{"compound": "periclase (magnesium oxide)", "system": "N–Ti complex (NO–TiMg), charge +2, spin 1/2, about C2v symmetry, nucleus: O with 6 Mg at 2.09 to 2.16 Å, 2.91 Å from the atom with the most spin, mean of 2 alike", "method": "r2SCAN on HSE06 geometries", "remark": "in a test radical the isotropic part was over 25% off the all-electron value", "isotropic ¹⁷O hyperfine coupling a [MHz]": -13.2, "axial ¹⁷O hyperfine coupling b (A∥ = a + 2b) [MHz]": -10.9}
{"compound": "HfZrO4", "space_group": "Pc", "system": "Al on Hf's site next to Y on Zr's site, polar orthorhombic phase, Hf and Zr in alternate (001) planes, charge -1, spin 1/2, about C1 symmetry, nucleus: O with 2 Hf at 2.02 to 2.22 Å and 1 Zr at 2.18 Å, 2.59 Å from the atom with the most spin", "method": "DD-PBE0 on HSE06 geometries", "remark": "this charge is never the stable one", "isotropic ¹⁷O hyperfine coupling a [MHz]": -14.4, "axial ¹⁷O hyperfine coupling b (A∥ = a + 2b) [MHz]": -13.4, "quadrupole coupling eQVzz/h of ¹⁷O [MHz]": 1.71, "net spin on the atom (in its Voronoi cell) [electrons]": 0.077}
{"compound": "monoclinic zirconia", "space_group": "P21/c", "system": "F–N complex (FO–NO), charge +1, spin 1/2, on the O site with 3 Zr at a mean 2.09 Å and the O site with 3 Zr at a mean 2.09 Å, about C1 symmetry, nucleus: O with 3 Zr at 2.06 to 2.15 Å, 2.87 Å from the atom with the most spin", "method": "r2SCAN on HSE06 geometries", "remark": "this charge is never the stable one; in a test radical the isotropic part was over 25% off the all-electron value", "isotropic ¹⁷O hyperfine coupling a [MHz]": -5.72, "axial ¹⁷O hyperfine coupling b (A∥ = a + 2b) [MHz]": -4.09}
{"compound": "θ-alumina", "space_group": "C2/m", "system": "Mg–N complex (MgAl–NO), charge +1, spin 1/2, on the O site with 3 Al at a mean 1.83 Å and the Al site with 6 O at a mean 1.93 Å, about C1 symmetry, nucleus: O with 3 Al at 1.73 to 1.87 Å, 2.71 Å from the atom with the most spin", "method": "DD-PBE0 on HSE06 geometries", "isotropic ¹⁷O hyperfine coupling a [MHz]": -7.23, "axial ¹⁷O hyperfine coupling b (A∥ = a + 2b) [MHz]": -3.91, "quadrupole coupling eQVzz/h of ¹⁷O [MHz]": 3.80, "net spin on the atom (in its Voronoi cell) [electrons]": 0.020}
{"compound": "HfO2", "space_group": "Pca21", "system": "Y on Hf's site next to interstitial H, charge +1, spin 1/2, about C1 symmetry, nucleus: O with 3 Hf at 2.08 to 2.18 Å and 1 Y at 3.06 Å, 2.72 Å from the atom with the most spin", "method": "DD-PBE0 on HSE06 geometries", "remark": "the electron may be partly the host's own", "isotropic ¹⁷O hyperfine coupling a [MHz]": -7.43, "axial ¹⁷O hyperfine coupling b (A∥ = a + 2b) [MHz]": -8.81, "quadrupole coupling eQVzz/h of ¹⁷O [MHz]": 0.75, "net spin on the atom (in its Voronoi cell) [electrons]": 0.050}
{"compound": "rutile GeO2", "space_group": "P42/mnm", "system": "Fe on Ge's site, charge -1, spin 5/2, about D2h symmetry, nucleus: O with 3 Ge at 1.87 to 1.89 Å, 4.37 Å from the atom with the most spin, mean of 2 alike", "method": "PBEsol on HSE06 geometries", "isotropic ¹⁷O hyperfine coupling a [MHz]": -2.81, "axial ¹⁷O hyperfine coupling b (A∥ = a + 2b) [MHz]": -0.29, "quadrupole coupling eQVzz/h of ¹⁷O [MHz]": 7.52, "net spin on the atom (in its Voronoi cell) [electrons]": 0.008}
{"compound": "anatase TiO2", "space_group": "I41/amd", "system": "N on O's site next to N on O's site, charge -1, spin 1/2, about C1 symmetry, nucleus: O with 3 Ti at 1.89 to 2.02 Å, 2.8 Å from the atom with the most spin", "method": "PBEsol on HSE06 geometries", "remark": "this charge is never the stable one", "isotropic ¹⁷O hyperfine coupling a [MHz]": -7.16, "axial ¹⁷O hyperfine coupling b (A∥ = a + 2b) [MHz]": -3.65, "quadrupole coupling eQVzz/h of ¹⁷O [MHz]": -0.77, "net spin on the atom (in its Voronoi cell) [electrons]": 0.023}
{"compound": "HfSiO4", "space_group": "I41/amd", "system": "La on Hf's site next to interstitial H, charge +1, spin 1/2, about C1 symmetry, nucleus: O with 1 Si at 1.66 Å and 2 Hf at 2.19 to 2.30 Å, 2.24 Å from the atom with the most spin", "method": "PBEsol on HSE06 geometries", "remark": "the defect's images may have set the spin's place", "isotropic ¹⁷O hyperfine coupling a [MHz]": -35.1, "axial ¹⁷O hyperfine coupling b (A∥ = a + 2b) [MHz]": -51.1, "net spin on the atom (in its Voronoi cell) [electrons]": 0.320}